Within DFT (r2SCAN), Ca2IrNiO6 in I4/m (remark: doubtful: the cell isn't fully relaxed) is found to have a net magnetization of 0.5 μ_B/atom.
Co3CuTi4 in Pmmm ([100]–[010] shear strain: +1.5%) was studied in vdW-DF2, where its net magnetization equals 0.2 μ_B/atom.
AuRh in Fddd was studied in DFT (r2SCAN), where its net magnetization equals 0.5 μ_B/atom.
BFe in Cmcm ([100]–[001] shear strain: +6.75%) was studied in hybrid DFT (HSE06) (remark: doubtful: the cells may be in different spin or electronic states, so their differences needn't come from the stated change), where its net magnetization equals 1.4 μ_B/atom. As measured, unstrained BFe (BFe type, Pnma) has a saturation moment per atom of 0.56 μB (bulk magnetic measurements).
MnO6Pd2Pt in Cmmm ((001) in-plane biaxial strain of +1.5%) was studied in DFT (r2SCAN), where its net magnetization equals 0.4 μ_B/atom.
MnGa4 in Im-3m (+2% biaxial strain in the (001) plane, other dimensions held) was studied in OFR2, where its net magnetization equals 0.0 μ_B/atom.
Fe5SiAs in P4/mmm (-1% biaxial strain in the (001) plane) was studied in DFT (PBEsol), where its net magnetization equals 1.3 μ_B/atom.
Within PBEsol+SOC, CrMn2Ni in Fm-3m (+3.6% biaxial strain in the (001) plane, other dimensions held) (remark: doubtful) is found to have a net magnetization of 1.1 μ_B/atom.